Task: estimate the r2SCAN+rVV10 result for TlIn$_2$NpI$_6$ (R3, rhombohedral).
Answer: net magnetic moment 0.40 μB/atom